Computed values

[rev-vdW-DF2] adlayer of CuCp on Al/Cu-terminated η2-CuAl(001) (axes b < c < a), supercell area of 1.48 nm² (remark: not checked against measurements): mean energy of formation per adsorbate from Cu(s), CH4(g) and H2(g) at 0.7 per nm² = 5.29 eV, mean energy of formation per adsorbate from Cu(s), CH4(g) and H2(g) at 1.4 per nm² = 5.21 eV, mean energy of formation per adsorbate from Cu(s), CH4(g) and H2(g) at 2.0 per nm² = 5.27 eV, mean energy of formation per adsorbate from Cu(s), CH4(g) and H2(g) at 2.7 per nm² = 5.26 eV, mean energy of formation per adsorbate from Cu(s), CH4(g) and H2(g) at 3.4 per nm² = 5.42 eV, mean energy of formation per adsorbate from Cu(s), CH4(g) and H2(g) at 4.1 per nm² = 5.56 eV
[optB88-vdW//rev-vdW-DF2] adlayer of Cp on Al-terminated D023-ZrAl3(110), supercell area of 1.47 nm² (remark: not checked against measurements): mean formation energy per adsorbate at 4.8 per nm², against CH4(g) and H2(g) = 5.54 eV
[rev-vdW-DF2] OH overlayer on the Al/Cu-terminated θ-CuAl2(101) surface, supercell area of 1.41 nm² (remark: not checked against measurements; the surface itself rearranges; at best metastable in rev-vdW-DF2; may be far too high, as forms that rebuild the surface were set aside): mean formation energy per adsorbate at 12.1 per nm², against H2O(g) and H2(g) = -1.28 eV